gaseous GaCl2(OSiMe3), name: dichloro(trimethylsiloxo)gallium by G0W0@ωB97X-D3(BJ)//ωB97X-D3(BJ) (remark: not checked against measurements) => binding energy of occupied level 20 (counted from the highest, with levels of like energy grouped) 30.3 eV